Computed values

GaAl4Sb2As3 [No. 119] was studied in HSE06, where its bulk modulus equals 66 GPa. Within revTPSS, YAg2In2 [I4/mmm] is found to have a computed energy gap of 0.0 eV.